Computed values

Formula & System & Functional & Result \\
\hline
first intermediate in the aqueous cleavage of the B-N bond of B(NH2)(OH)-NHB(NH2)2 (a cluster model of boron nitride) by water & 3 further explicit waters, in pure water, associative path; at this point: adduct & B3LYP-D4/C-PCM & boron–nitrogen separation along the bond to the leaving group 1.492 angstrom \\
third transition state in the aqueous cleavage of the B-N bond of B(NH2)2-NHB(NH2)2 (a cluster model of boron nitride) by H3PO4 & 3 further explicit waters, etchant at 1 mol/L, associative path; at this point: H transfer & B3LYP-D4/C-PCM & boron–nitrogen separation along the bond to the leaving group 1.587 angstrom; magnitude of the imaginary wavenumber 659 cm⁻¹ \\